| compound | symmetry | system | functional | remark | log10 permeability in atoms/(m·s) at 100 °C | log10 permeability in atoms/(m·s) at 400 °C | log10 permeability in atoms/(m·s) at 800 °C |
|---|---|---|---|---|---|---|---|
| hafnium | No. 194 | C_i diffusion, direction of maximum diffusivity, only weakly anisotropic, in 1 bar CH4 + 1 bar H2, extrapolated from the dilute limit ignoring compound formation | RPBE + harmonic transition-state theory on rescaled r2SCAN geometries and vibrations | the same calculation in r2SCAN missed its lab check on diffusivities; beyond the dilute limit, so only a formal value | 2.4 | 14.0 | 19.6 |